DFT-r2SCAN predicts that monoclinic Bi3Mg5Ca (C2/c, no. 15) has a net magnetization of 0.00 μB/atom.
DFT-PBEsol predicts that hexagonal Mo3C2H (P6_3/mmc, no. 194) has a net magnetization of 0.00 μB/atom.
r²SCAN+rVV10 gives monoclinic AsTeO4Br (P2_1, no. 4) a net magnetization of 0.00 μB/atom.
DFT-r2SCAN gives tetragonal Al5NiMg (P4mm, no. 99) a net magnetization of 0.00 μB/atom.
DFT-r2SCAN predicts that orthorhombic Mo2TaC2 (Pbcn, no. 60) has a net magnetization of 0.00 μB/atom.
DFT-r2SCAN predicts that monoclinic ZrGa2AgO6 (Pc, no. 7) (remark: the magnetic order is undecided) has a net magnetization of 0.01 μB/atom.
r²SCAN+U predicts that monoclinic CsRbTl2Fe2Cr2V2O18P2 (P2_1/m, no. 11) has a net magnetization of 0.00 μB/atom.
DFT-r2SCAN gives hexagonal CdRu3W3 (P-6m2, no. 187) (remark: the magnetic order is undecided) a net magnetization of 0.07 μB/atom.
DFT-r2SCAN gives orthorhombic Cr2P (Pnma, no. 62) a net magnetization of 0.00 μB/atom.
r²SCAN+U gives Li2MnRh2O5 (P3m1) a net magnetization of 0.00 μB/atom.
DFT-r2SCAN gives hexagonal MgScCBr (P6_3mc, no. 186) a net magnetization of 0.00 μB/atom.
r²SCAN+rVV10 gives trigonal Zn3O2S (P3, no. 143) a net magnetization of 0.00 μB/atom.
DFT-r2SCAN gives triclinic Ga7C (P-1, no. 2) a net magnetization of 0.00 μB/atom.
r²SCAN+rVV10 predicts that triclinic Ag2TeO2 (P-1, no. 2) has a net magnetization of 0.00 μB/atom.
DFT-r2SCAN predicts that triclinic Mo2ZnO5 (P-1, no. 2) has a net magnetization of 0.00 μB/atom.
DFT-r2SCAN predicts that tetragonal NiMn2As2 (P-4m2, no. 115) has a net magnetization of 0.00 μB/atom.
DFT-r2SCAN gives hexagonal VHgTe2 (P6_3/mmc, no. 194) a net magnetization of 0.00 μB/atom.
DFT-r2SCAN gives orthorhombic WTaCaC (Amm2, no. 38) a net magnetization of 0.00 μB/atom.
r²SCAN+rVV10 gives AlPO4 (P-4n2) a net magnetization of 0.00 μB/atom.
DFT-r2SCAN predicts that cubic InSc3N4 (Pm-3m, no. 221) has a net magnetization of 0.00 μB/atom.
DFT-PBEsol predicts that monoclinic Mo4Be3ZnN8 (Pm, no. 6) has a net magnetization of 0.00 μB/atom.
r²SCAN+rVV10 predicts that orthorhombic HfMg2Se4 (Cmmm, no. 65) has a net magnetization of 0.00 μB/atom.
DFT-r2SCAN gives CaGa2WTe6 (P-1) a net magnetization of 0.00 μB/atom.
DFT-r2SCAN gives cubic SnCr3C (Pm-3m, no. 221) a net magnetization of 0.00 μB/atom.